First-principles data

## CH2OH adsorbed on Ir(111) precovered with 1.9 (EtCp) per nm², 1.61 nm² cell
r2SCAN+rVV10//rev-vdW-DF2 results
remark: the same calculation in rev-vdW-DF2 missed its lab check on clean surfaces
formation energy E_f with respect to gaseous CH4, H2O and H2: 0.92 eV

## adsorbed atomic O on Si-terminated, (112)-oriented tetragonal WSi2 predosed with F to a coverage of 9.6 × 10¹⁴ atoms/cm², supercell area of 1.24 nm²
r2SCAN+rVV10//rev-vdW-DF2 results
remark: the same calculation in rev-vdW-DF2 missed its lab check on clean surfaces; the surface itself rearranges; may include a further rebuilding of the surface
ΔE_form (ref. H2O(g) and H2(g)): -1.55 eV
weakening of adsorption relative to the clean surface (positive if weaker): -0.48 eV

## CH3N(CH2)CH3 adsorbed on the (10-11) facet of Ni2Al3 with Al as the terminating layer
RPBE//rev-vdW-DF2 results
remark: the same calculation in rev-vdW-DF2 missed its lab check
formation energy E_f with respect to gaseous CH4, NH3 and H2: 2.74 eV

## a Ga vacancy near the interface of Al2O3 on In0.5Ga0.5As(110), 5.0 Å into the In0.5Ga0.5As from interface 1, the upper (110) face of In0.5Ga0.5As against Al2O3, at a site bonded to 4 As, Fermi level at the VBM of In0.5Ga0.5As, against α-Ga
HISS results
remark: one site in one model; a hybrid's energy for a metal is a doubtful reference; not checked against measurements
formation energy, charge state -1: 4.21 eV

## N_O defect near the Al2O3-on-Al0.25Ga0.75N(0001) interface, 2.9 Å into the amorphous Al2O3 from interface 2, the N face, (000-1), of Al0.25Ga0.75N against Al2O3, at a site bonded to 3 Al, Fermi level at the VBM of Al0.25Ga0.75N, against N2 molecules and O2 molecules
r2SCAN results
remark: one site in one model; includes a wider rearrangement of the stack; not converged with the cell's size; not checked against measurements
formation energy, charge state +3: 5.07 eV

## near-interface carbon interstitial in Al2O3/4H-SiC(0001), 1.1 Å into the amorphous Al2O3 from interface 1, the Si face, (0001), of 4H-SiC against Al2O3, bonded to 1 Al + 2 O at charge +2, bonded to 3 Al + 1 O at charge -2, Fermi level at the VBM of 4H-SiC, against graphite
HISS results
remark: one site in one model; includes a wider rearrangement of the stack; the defect moves or rebonds away from this site; not converged with the cell's size; its depth differs with its charge; not checked against measurements
formation energy, charge state -2: 9.20 eV

## SiH3 adsorbed on Si-terminated Mo3Si(110) precovered with 8.9 Si per nm², 1.35 nm² cell
optB88-vdW//rev-vdW-DF2 results
remark: the same calculation in rev-vdW-DF2 missed its lab check on clean surfaces
ΔE_form (ref. SiH4(g) and H2(g)): -0.75 eV
weakening of adsorption relative to the clean surface (positive if weaker): 0.24 eV

## interstitial O in amorphous In-Ga oxide (In:Ga = 1:1), at a site where it rests at charge 0 as a peroxide ion, with O bonded to Ga at 2.00 Å, In at 2.16 Å, and O bonded to In at 2.22 Å, In at 2.34 Å, In at 2.53 Å, Fermi level at the conduction band minimum, against ½O2
HISS results
remark: a learned potential made the glass; not checked against measurements, and a related check on crystals missed; one site in one model; includes a lasting rearrangement of the glass
formation energy of the defect in the -2 charge state: -2.27 eV

## near-interface O_i at the GaN(0001)/Al2O3 interface, 0.2 Å into the amorphous Al2O3 from interface 2, the N face, (000-1), of GaN against Al2O3, bonded to 3 Al at charge 0, bonded to 4 Al at charge -2, Fermi level at the VBM of GaN, against O2 molecules
r2SCAN results
remark: one site in one model; the defect moves or rebonds away from this site; not checked against measurements
formation energy, charge state 0: -0.17 eV

## Ti(N(CH3)2)Cl adsorbed on Si/Ti-terminated Ti5Si3(0001)
optB88-vdW//rev-vdW-DF2 results
remark: the same calculation in rev-vdW-DF2 missed its lab check; the program warned about an electronic state
E_form (ref. Ti(s), CH4(g), NH3(g), HCl(g), H2(g)): -2.30 eV

## cyclo-CH2CH2CHCHCH2CHCHCH adsorbed on Rh(100)
rev-vdW-DF2 results
remark: this method missed its lab check; some starts fell apart, so it may be short-lived
ΔE_form (ref. CH4(g) and H2(g)): 5.81 eV

## molybdenum vacancy near the interface of amorphous HfO2 on monolayer MoS2, 3.1 Å into the monolayer MoS2 from interface 2, at a site bonded to 6 S, Fermi level at the VBM of monolayer MoS2, against bcc Mo
HISS results
remark: one site in one model; the carrier is trapped on other atoms nearby; a hybrid's energy for a metal is a doubtful reference; not checked against measurements
formation energy, charge state 0: 7.84 eV
formation energy, charge state -1: 8.79 eV

## near-interface O vacancy in HfSiO4/Si(001), 0.8 Å into the amorphous HfSiO4 from interface 1, the upper (001) face of Si against HfSiO4, at a site bonded to 2 Si, Fermi level at the VBM of Si, against O2 molecules
HISS results
remark: one site in one model; a nearby site is lower; a lower state of another sort isn't counted; not checked against measurements
formation energy, charge state +1: 5.93 eV
formation energy, charge state 0: 5.57 eV

## SiH3SiHSiH3 on NbSi2(10-12) with Si termination and an Cl precoverage of 9.1 per nm², supercell area of 1.53 nm²
RPBE//rev-vdW-DF2 results
remark: the same calculation in rev-vdW-DF2 missed its lab check on clean surfaces; the surface itself rearranges; the layer rearranges into a higher form than its reference, and a lower one may exist; the layer has a lower arrangement that the search missed; the search may have missed a lower arrangement of the layer; may include a further rebuilding of the surface
ΔE_form (ref. SiH4(g) and H2(g)): 1.35 eV

## near-interface carbon interstitial in SiO2/4H-SiC(1-100), 5.1 Å into the amorphous SiO2 from interface 2, bonded to 1 O + 1 Si at charge +2, bonded to 1 O + 2 Si at charge -2, Fermi level at the VBM of 4H-SiC, against graphite
r2SCAN results
remark: one site in one model; not checked against measurements
formation energy, charge state +1: 3.24 eV

## Si vacancy near the interface of HfO2/SiO2 on Si0.5Ge0.5(001) pseudomorphically strained to Si, 7.4 Å into the Si0.5Ge0.5 from interface 1, the upper (001) face of Si0.5Ge0.5 against SiO2, at a site bonded to 4 Si, Fermi level at the VBM of Si0.5Ge0.5, against Si
HISS results
remark: one site in one model; a nearby site is lower; a lower state of another sort isn't counted; not checked against measurements
formation energy, charge state 0: 4.46 eV

## SiFCH3 adsorbed on tetragonal MoSi2(110) with mixed Mo/Si termination
rev-vdW-DF2 results
remark: this method missed its lab check
formation energy referenced to gas-phase CH4, SiH4, HF and H2: -1.68 eV

## Mo(CH3C(CH2)(CH3)N)((CH3)3CN) adsorbed on Si-terminated Mo5Si3(110)
RPBE//rev-vdW-DF2 results
remark: the same calculation in rev-vdW-DF2 missed its lab check
formation energy ΔEf with respect to solid molybdenum and gaseous CH4, NH3 and H2: 7.88 eV

## O monovacancy near the interface of Al2O3-capped, In-terminated InAs(001), 3.2 Å into the amorphous Al2O3 from interface 2, the lower cation-terminated (001) face of InAs against Al2O3, at a site bonded to 3 Al, Fermi level at the VBM of InAs, against O2 molecules
HSE06 results
remark: one site in one model; includes a wider rearrangement of the stack; a nearby site is lower; a lower state of another sort isn't counted; a lower structure may be missing; not checked against measurements
formation energy, charge state +2: 1.91 eV

## O_i in a-Ga-Zn-O (Ga:Zn = 2:1), at a site where it rests at charge 0 as a peroxide ion, with O bonded to Ga at 1.95 Å, Zn at 2.03 Å, Ga at 2.03 Å, and O bonded to Ga at 1.99 Å, Zn at 2.22 Å, Fermi level at the conduction band minimum, against ½O2
HSE06 results
remark: a learned potential made the glass; not checked against measurements, and a related check on crystals missed; a single hole may be bound too weakly; one site in one model; a lower form of another sort isn't counted
formation energy of the defect in the -1 charge state: 0.34 eV

## SiH3 adsorbed on Ru/Si-terminated CsCl-type RuSi(110) precovered with 12.3 F per nm², supercell area of 0.97 nm²
RPBE//rev-vdW-DF2 results
remark: the same calculation in rev-vdW-DF2 missed its lab check on clean surfaces; the surface itself rearranges; the layer rearranges into a lower form than its reference; may include a further rebuilding of the surface
ΔE_form (ref. SiH4(g) and H2(g)): 0.50 eV
weakening of adsorption relative to the clean surface (positive if weaker): 1.32 eV

## Al(iPr-amd)(CH3) adsorbed on Al/Cu-terminated η2-CuAl(001) (axes b < c < a), iPr-amd: N,N'-diisopropylacetamidinate
RPBE//rev-vdW-DF2 results
remark: the same calculation in rev-vdW-DF2 missed its lab check
formation energy ΔEf with respect to solid aluminum and gaseous CH4, NH3 and H2: 8.38 eV

## near-interface Ge vacancy in SiO2/Ge(001), 0.8 Å into the Ge from interface 1, at a site bonded to 2 Ge + 2 O, Fermi level at the VBM of Ge, against Ge
r2SCAN results
remark: one site in one model; a nearby site is lower; a lower state of another sort isn't counted; includes a wider rearrangement of the stack; not converged with the cell's size; not checked against measurements
formation energy, charge state -2: 2.67 eV

## near-interface O_i at the GaN(0001)/HfO2 interface, 3.3 Å into the GaN from interface 1, the Ga face, (0001), of GaN against HfO2, bonded to 4 Ga at charge +2, bonded to 2 Ga + 1 N at charge 0, Fermi level at the VBM of GaN, against O2 molecules
HSE06 results
remark: one site in one model; includes a wider rearrangement of the stack; the defect moves or rebonds away from this site; not checked against measurements
formation energy, charge state +2: -1.11 eV
formation energy, charge state +1: 0.30 eV